1. zinc-blende GaAs [F-43m], Ti on Ga's site, charge 0, spin 1/2, about D2d symmetry: DD-PBE0 on HSE06 geometries net spin on all the As atoms -0.01 electrons, net spin on all the Ga atoms 0.06 electrons, net spin on all the Ti atoms 0.94 electrons
2. wurtzite GaN [P6_3mc, No. 186], defect pair of a boron substitutional on gallium and an arsenic substitutional on nitrogen (B_{Ga}–As_{N}), q = +1, S = 1/2, approximate Cs symmetry: r2SCAN on HSE06 geometries net spin on all the As atoms 0.34 electrons, net spin on all the B atoms 0.06 electrons, net spin on all the Ga atoms 0.06 electrons, net spin on all the N atoms 0.54 electrons